gaseous GeMe3(dmp), name: (3-dimethylaminopropyl)trimethylgermane by G0W0@ωB97X-D3(BJ)//ωB97X-D3(BJ) (remark: not checked against measurements) -> BE of occupied level 21 (levels counted from the highest, degeneracies grouped) 28.4 eV